{"compound": "KGaSe2", "space_group": "I4/mcm", "method": "HISS", "calculated band gap [eV]": 3.47}
{"compound": "orthorhombic TaMo₄N₅", "space_group": "No. 38", "method": "DFT (PBEsol)", "lowest zone-center optical phonon frequency (negative if imaginary) [cm⁻¹]": 118.2, "total EPC strength λ": 0.893, "electronic MFP λ_e (T = 300 K) [nm]": 2.867}
{"compound": "rhombohedral Ti₃VO₆", "space_group": "No. 146", "method": "PET-OMat-S (machine-learned potential)", "incompressibility [GPa]": 187}
{"compound": "tetragonal IrNiCu₄", "space_group": "No. 123", "method": "optPBE-vdW", "volume [Å^3/atom]": 12.5}
{"compound": "rhombohedral Ba₂CuAg", "space_group": "No. 160", "method": "rev-vdW-DF2", "E_form [eV atom⁻¹]": -0.17}
{"compound": "monoclinic Mg₂LiTlSe₄", "space_group": "No. 8", "method": "r2SCAN meta-GGA", "average distance from the Tl site to its 4 nearest neighbors [Å]": 2.683}
{"compound": "triclinic Zr₂SnS₅Te", "space_group": "No. 1", "method": "PET-MAD-S 1.6+D3(BJ) (machine-learned potential)", "Voigt–Reuss–Hill shear modulus [GPa]": 18.31, "Young's modulus E in the Hill approximation [GPa]": 45.86, "Hill-averaged Poisson ratio": 0.252}
{"compound": "Zn2Cd3S2Te3", "space_group": "Imm2", "method": "r2SCAN meta-GGA", "E_form [eV atom⁻¹]": -0.66}